Simulation summary

| crystal | space group | system | functional | remark | result |
|---|---|---|---|---|---|
| As2 Si2 Ta1 V1 | P4mm | - | GGA-PBEsol | - | bulk modulus 167 GPa |
| ordered Ge0.25Si0.75 | C2/m | - | HISS | - | calculated band gap 1.34 eV |
| 3R-silver aluminate | - | +0.8% biaxial strain in the (10-10) plane | B1WC | doubtful: the k-points may have missed a band edge, or a crossing of bands | calculated smallest direct gap 4.341 eV |
| Nd2W2O9 | P-1 | - | MACE-MPA-0+D3(BJ) (machine-learned potential) | without LO-TO splitting | highest zone-center phonon 869 cm⁻¹ |
| Mo3Ru2Cu3 | Amm2 | - | GGA-PBEsol | - | density of states within about 0.2 eV of the Fermi level 0.843 states/eV per atom; shear modulus (Hill average) 55.55 GPa; Young's modulus (Hill average) 154.7 GPa; Poisson's ratio (Hill average) 0.393; longitudinal speed of sound in a polycrystal 5.491 km/s; transverse speed of sound in a polycrystal 2.309 km/s |
| NaInBr4 | I-4 | - | DFT-LDA | - | formation energy -1.29 eV per atom |
| MgIn2GeN4 | I-42m | - | GGA-PBEsol | doubtful | mean electronic relative permittivity 6.875; long-wavelength refractive index (mean over directions) 2.622 |
| Ag1 Ga2 Na1 Te4 | I-4 | -1.5% biaxial strain in the (001) plane | GGA-PBEsol | - | energy relative to the unstrained cell 1.392 meV/atom; mean in-plane stress, positive in tension -0.478 GPa |